Calculated properties

- the C54 TiSi2(001) / 7 atomic planes of N-terminated rock-salt TiN(111) / C54 TiSi2(001) junction, listed from the bottom up, matched at 3:7:3 surface cells, strained by up to 3%, each crystal's close-packed rows turned from the last one's by 18° then 18°, with a the shortest axis and c the longest: r2SCAN (remark: an idealized interface) net charge per unit area of the bottom TiSi2 from Bader analysis 10.5 e/nm², net Bader charge of the TiN normalised by interface area -20.9 e/nm², net areal Bader charge of the upper TiSi2 layer 10.5 e/nm²